Computed values

* rhombohedral LiNbO3 (R3c, no. 161): r2SCAN meta-GGA axial thermal expansivity (1/a)(da/dT) at 300 K 16.7 10⁻⁶/K, linear thermal expansion coefficient αb at 300 K 16.7 10⁻⁶/K, linear thermal expansion coefficient along the c axis at 300 K 6.8 10⁻⁶/K; vs observed: linear thermal expansion coefficient 15.4 10⁻⁶/K (in the basal plane, crystal y direction, linear term), linear thermal expansion coefficient 4.1 10⁻⁶/K (single crystal, along c, 300 K, congruent composition)
* 2H delafossite CuFeO2: r2SCAN+U axial thermal expansivity (1/a)(da/dT) at 300 K 9.2 10⁻⁶/K, linear thermal expansion coefficient αb at 300 K 9.2 10⁻⁶/K, linear thermal expansion coefficient along the c axis at 300 K -0.1 10⁻⁶/K
* Pt2Te3 (R-3m, no. 166): r2SCAN+rVV10 axial thermal expansivity (1/a)(da/dT) at 300 K 6.4 10⁻⁶/K, linear thermal expansion coefficient αb at 300 K 6.4 10⁻⁶/K, linear thermal expansion coefficient along the c axis at 300 K 17.9 10⁻⁶/K
* 1T-S2Ti: r2SCAN+rVV10 axial thermal expansivity (1/a)(da/dT) at 300 K 17.1 10⁻⁶/K, linear thermal expansion coefficient αb at 300 K 17.1 10⁻⁶/K, linear thermal expansion coefficient along the c axis at 300 K 28.0 10⁻⁶/K; vs observed: linear thermal expansion coefficient 19.4 10⁻⁶/K (C6, along c, 298 K, Ti1+xS2, x near 0)